Simulation summary

At the DFT (LDA) level, a 2D sheet of MoTe₂ (molybdenum ditelluride) (under an in-plane biaxial strain of +3.2%) (remark: doubtful: the average over energy may be far from the value at the Fermi level itself, and can even change the other way) shows an average DOS within approximately ±0.2 eV of the Fermi level of 0.262 states/eV per atom.

At the DFT (LDA) level, I (iodine) in I4/mmm, no. 139 (pressure: 6 GPa) shows an average DOS within approximately ±0.2 eV of the Fermi level of 0.462 states/eV per atom and a ⟨vF⟩ of 13.05 10⁵ m/s.

At the revTPSS level, ReMoS₄ in P6̄m2, no. 187 shows an average DOS within approximately ±0.2 eV of the Fermi level of 0.524 states/eV per atom, a spin polarisation in the vicinity of the Fermi level of 19.31 % and a largest atomic spin magnetic moment of 0.398 μB.

According to DFT-PBEsol, Sn₃Ti₃Ta₂Zr in Amm2, no. 38 (at the lattice parameters of Hf₂ZrTi₃Sn₃) has an average DOS within approximately ±0.2 eV of the Fermi level of 0.788 states/eV per atom, a Voigt–Reuss–Hill shear modulus of 29.21 GPa, an aggregate Young's modulus Y (VRH) of 80.66 GPa, a polycrystalline Poisson's ratio ν (Hill average) of 0.381, a longitudinal wave velocity of the polycrystalline aggregate of 4.160 km/s and a transverse elastic wave velocity in the polycrystal of 1.825 km/s.